triclinic Bi4(TeO3)4ICl3 in No. 1
functional: hybrid DFT (HSE06)
formation energy: -1.04 eV/atom